Simulation summary

r2SCAN+D3 gives tetragonal HoPO4 in I4_1/amd a lattice parameter a of 6.839 Å and a lattice parameter c of 5.984 Å. As measured, it has a = 6.891, c = 6.031 Å (zircon).